First-principles data

* rhombohedral CuAlO2(01-12) with a hexagonal MoN(10-10) overlayer: r2SCAN+rVV10 (remark: this method failed a lab check: work of separation) ideal work of separation (W_sep) 1.88 J/m2
* hexagonal WS2(0001) with a δ-NbN(100) overlayer: r2SCAN+rVV10 smallest cross-interface atomic separation 2.80 Å, interfacial dipole energy -1.06 eV